Calculated properties

| formula | case | theory | remark | upper-limit log10 k (k in s⁻¹) at 300 °C with 100 Pa of N2 as bath gas |
|---|---|---|---|---|
| gas-phase reaction CH3C(CH3)NCHCH2 → CH3C(CH2)NCHCH2 + H | - | a collision-limit estimate on PBE0-D3(BJ) with Lindemann falloff | not checked against measurements | -14.6 |
| gas-phase reaction Ni(tmeda)Cl2 → NiCl2 + tmeda | tmeda: tetramethylethylenediamine | a collision-limit estimate on CCSD(T)//PBE0-D3(BJ) with Lindemann falloff | not checked against measurements; the program warned about an electronic state | -4.6 |
| gas-phase reaction Sc(Me-amd)3 → Sc(Me-amd)2 + Me-amd | Me-amd: N,N'-dimethylacetamidinate | a collision-limit estimate on PBE0-D3(BJ) with Lindemann falloff | not checked against measurements | -19.5 |
| gas-phase reaction BH2N(C(CH3)(NCH3))(CH3) → BHN(C(CH3)(NCH3))(CH3) + H | - | a collision-limit estimate on r²SCAN-D4//PBE0-D3(BJ) with Lindemann falloff | not checked against measurements | -14.0 |